Simulation summary

## B2 PdIn
WC results
electronic density of states near the Fermi level (within about 0.2 eV): 0.355 states/eV per atom

## Sn5Si3 [P3m1], at 2 GPa
LDA+SOC results
electronic density of states near the Fermi level (within about 0.2 eV): 0.192 states/eV per atom

## WZrS4 [P-6m2], +3% biaxial strain in the (0001) plane, other dimensions held
GFN1-xTB (tight binding) results
remark: doubtful: it relaxed to a cell whose proportions differ from the given one's by over 8%
electronic density of states near the Fermi level (within about 0.2 eV): 0.203 states/eV per atom
energy relative to the unstrained structure: 20.47 meV per atom
mean in-plane normal stress in the tension-positive convention: 5.429 GPa

## Co2ZrSi2 [I4/mmm], +2.25% shear strain between [100] and [001]
RPBE results
electronic density of states near the Fermi level (within about 0.2 eV): 0.532 states/eV per atom
energy relative to the unstrained structure: 2.415 meV per atom
tangential stress: 2.503 GPa

## Ru3Ni2Ge2Si3 [Cmmm]
DFT-LDA results
electronic density of states near the Fermi level (within about 0.2 eV): 0.323 states/eV per atom

## ZrTaSiGe [Pmm2]
GGA-PBE results
electronic density of states near the Fermi level (within about 0.2 eV): 0.452 states/eV per atom

## Sr2RuPbO6 [I4/m]
r²SCAN results
remark: doubtful
electronic density of states near the Fermi level (within about 0.2 eV): 0.190 states/eV per atom
degree of spin polarisation around E_F: -2.12 %

## Sc2PCl [Fmmm], at 9 GPa
LDA (VWN) results
electronic density of states near the Fermi level (within about 0.2 eV): 0.606 states/eV per atom

## Pt2Al3 [P-3m1], at 10 GPa
GGA-PBE results
electronic density of states near the Fermi level (within about 0.2 eV): 0.166 states/eV per atom

## hcp Co [P63/mmc]
WC results
electronic density of states near the Fermi level (within about 0.2 eV): 0.847 states/eV per atom
degree of spin polarisation around E_F: -62.67 %
maximum spin magnetic moment on a single atom: 1.657 μ_B
expt.: ordered moment = 1.72 μB (for Co, 0 K, neutron diffraction)

## In3Te4 [R-3m], +2.4% biaxial strain in the (0001) plane
PBE+D3(BJ) results
electronic density of states near the Fermi level (within about 0.2 eV): 0.270 states/eV per atom
energy relative to the unstrained structure: 7.589 meV per atom
mean in-plane normal stress in the tension-positive convention: 1.615 GPa

## ScTaB2 [Pmn21], +1.5% uniaxial strain along [010]
r²SCAN results
electronic density of states near the Fermi level (within about 0.2 eV): 0.482 states/eV per atom

## CaHg2Sb2 [I4/mmm], at 8 GPa
WC results
electronic density of states near the Fermi level (within about 0.2 eV): 0.437 states/eV per atom

## Nb2MnB2 [P4/mbm], spins alternating (100) planes
GGA-PBE results
electronic density of states near the Fermi level (within about 0.2 eV): 0.544 states/eV per atom
maximum spin magnetic moment on a single atom: 0.514 μ_B

## rutile molybdenum dioxide [P42/mnm]
GGA-PBE results
remark: doubtful
electronic density of states near the Fermi level (within about 0.2 eV): 0.303 states/eV per atom
degree of spin polarisation around E_F: 67.95 %

## Ni4GeSi3 [Pm], +3.6% shear strain between [001] and [100]
r²SCAN results
electronic density of states near the Fermi level (within about 0.2 eV): 0.261 states/eV per atom